Task: estimate the HSE06 result for the (100) orthorhombic La2O4SeSi surface (space group Pbcm, #57) (top layer Se, then La, from the bulk band edges).
Answer: ionization potential (IP) 5.99 eV